Computed values

| formula | space group | case | method | theoretical band gap E$_g$ [eV] |
|---|---|---|---|---|
| NaCeS$_2$ | R-3m, no. 166 | at the lattice parameters of NaCeSe$_2$ | MVS | 0.00 |